When a neutral H interstitial in Co2PtNi [Pmmm] (32-atom cell) is calculated with PBEsol, the largest shift of a host atom is 0.056 Å.